Computed values

Calculations on tetragonal AsPd5V (P4/mmm) with GGA-PBEsol yield a density of electronic states g(E) within roughly 0.4 eV on either side of the Fermi level of 0.777 states/eV per atom, a spin polarization ratio near the Fermi energy of 62.33 % and a largest local magnetic moment (spin contribution) of 1.633 μB.
Calculations on a Ge atom occupying an In lattice site (GeIn) in orthorhombic In2Mg5Sr (Immm) (1/6 substitution) with MS2 yield a density of electronic states g(E) within roughly 0.4 eV on either side of the Fermi level of 0.363 states/eV per atom.
Calculations on a 2D slab of trigonal Br6Li2Pt (P-31m) (2 layers thick) with r2SCAN+D3(BJ) yield a cleavage energy Ecl of 0.20 J m⁻².
Calculations on a neutral Si-on-Ti antisite in HfTiSi2O8 (Immm) (48-atom cell) with HSE yield a calculated largest Eg near the Fermi energy of 3.119 eV and a calculated ε(lowest unoccupied) − ε(highest occupied) of 3.119 eV.
Calculations on a 2D slab of Al2In2S3Se with GGA-PBEsol (remark: doubtful) yield an ionisation energy of 6.27 eV.
With N12, we obtain for a neutral vacant O site (VO) (next to 2 Ir and 1 Ru) in orthorhombic IrO4Ru (Cmmm) (relative to the pure elements, supercell of 24 atoms) a formation enthalpy of 3.45 eV.
Calculations on the (100) surface plane of triclinic copper niobate (CuNb2O6) (P-1) (3.6 Å thick film) with r2SCAN+D3(BJ) (remark: not the ground state) yield a magnetic moment per atom of 0.11 μB/atom.
Calculations on rhombohedral Ge2SeTe(11-20) (R3m) (4.1 Å thick film) with DFT-LDA yield an ionisation energy of 5.05 eV.
With r²SCAN, we obtain for PtAgBi6 (R-3) a density of electronic states g(E) within roughly 0.2 eV on either side of the Fermi level of 0.483 states/eV per atom, an arithmetic mean of the Voigt and Reuss shear moduli of 8.36 GPa, a modulus of elasticity (Hill average) of 23.68 GPa, an elastic constant C11 of 69.41 GPa, an elastic constant C12 of 59.26 GPa and an elastic constant C13 of 42.43 GPa.
With PET-OMat-S (machine-learned potential), we obtain for tetragonal Ge2MnZr (P4/nmm) an elastic constant C44 of 91.66 GPa, a VRH Poisson's ratio of 0.231, a longitudinal wave velocity of the polycrystalline aggregate of 5.426 km s⁻¹, a shear sound speed (polycrystalline) of 3.209 km s⁻¹ and an elastic-constant Debye temperature TD of 413.4 K.
Calculations on cubic GaMgSc(110) (F-43m) (6.8 Å thick film) with r²SCAN yield a ⟨dNN⟩ of 2.745 Å, a film thickness (nucleus to nucleus) of 4.670 Å and a minimum nearest-neighbour distance of 2.715 Å.
Calculations on neutral interstitial O (O_i) in tetragonal MnPSr (P4/nmm) (relative to the pure elements, supercell of 24 atoms) with HSE (remark: doubtful: it includes the strain energy of another functional's geometry) yield a formation enthalpy of -4.72 eV.